DFT results

r²SCAN+D3(BJ)-ATM run on ZrS3, 2D form finished: EA = 4.8 eV
DFT (PBE) run on CoFe (space group P-6m2, no. 187) (remark: doubtful) finished: unit-cell edge length a = 2.457 angstrom, c = 3.921 angstrom, crystal density = 9.297 g/cm^3, mean nearest-neighbour distance = 2.420 angstrom, shortest interatomic contact = 2.420 angstrom [measured: CoFe (wairauite, Pm-3m): density = 8.2 g/cm³]